DFT results

When the Rh(i) defect in wurtzite GaN in P63mc, No. 186 (charge +2, spin 1/2, about Cs symmetry, nucleus: Ga with 4 N at 1.82 to 2.11 Å and 1 Rh at 2.30 Å, 2.3 Å from the atom with the most spin, mean of 2 alike) is calculated with r2SCAN on HSE06 geometries, the e²qQ/h for ⁶⁹Ga is -65.9 MHz and the local spin population from Voronoi analysis is -0.003 electrons.